| Crystal | Symmetry | System | Method | Remark | ΔE_sub [eV] |
|---|---|---|---|---|---|
| V6IrNi | Pm-3, #200 | Mn dopant on an Ir site, 1/4 substitution | DFT-r2SCAN | - | 1.76 |
| B1 lead selenide | - | vanadium dopant on a Pb site, 1/16 substitution | DFT-PBEsol | - | 1.08 |
| PdAl | P213 | Mg substituting for Pd, 1 in 16 | SevenNet-l3i5 (machine-learned potential) | - | 1.50 |
| Zr6VSb2 | P31m, #157 | Pb dopant on a Sb site, 1/6 substitution | DFT-PBEsol | - | 1.33 |
| YScPt | P31m, #157 | Ti dopant on an Y site, 1/9 substitution | DFT-HSE06 | - | 1.23 |
| Ga4NPAs2 | Amm2, #38 | Sb dopant on an As site, 1/8 substitution | DFT-HSE06 | - | 1.08 |
| Sr2Cu3Ga4Ge | P-4m2, #115 | Al dopant on a Ge site, 1/4 substitution | WC | doubtful: it includes the strain energy of another functional's geometry | -0.11 |
| CsRbSn2O3 | R-3m, #166 | P dopant on an O site, 1/12 substitution | DFT-PBEsol | - | 4.70 |
| Cu6Zn3Sn3S8Se4 | Cm, #8 | Cd dopant on a Zn site (site 1 of 3), 1/6 substitution | DFT-r2SCAN | - | 0.36 |
| Ni2In3 | P-3m1 | Ir substituting for Ni, 1 in 12 | r2SCAN+rVV10 | doubtful: it includes the strain energy of another functional's geometry | -0.04 |
| SmRh3C | R-3m, #166 | Hf dopant on a Sm site, 1/7 substitution | DFT-PBEsol | - | -1.21 |
| In5AlP6 | C2, #5 | Te dopant on a P site (site 3 of 3), 1/18 substitution | mBEEF | doubtful: it includes the strain energy of another functional's geometry | 1.28 |